Simulation summary

r²SCAN predicts that trigonal FrIn(SeO4)2 (space group P-3) has an E above hull of 0.0 meV/atom, a crystal density of 4.78 g cm⁻³ and a formation energy with SOC of -1.208 eV/atom.